Computed values

PBEsol gives monoclinic BaSrCaMg (Pm, #6) (2/2 superlattice) an average volume per atom of 42.7 Å^3/atom.
PBEsol predicts that hexagonal FeNiGe2 (P6/mmm, #191) (1/1 superlattice) has a net magnetization of 0.32 μB per atom.
WC gives ScAlTe2 (P-3m1) (4 + 4 superlattice) an electronic DOS in a window of about ±0.4 eV centered on the Fermi energy of 0.515 states/eV per atom.
r²SCAN+rVV10 gives β-molybdenum diboride (R-3m, #166) (remark: doubtful: it includes the strain energy of another functional's geometry) a formation enthalpy of -0.46 eV/atom. As measured, MoB2 (phase not stated) has a formation enthalpy of -23 kcal/mol (298 K).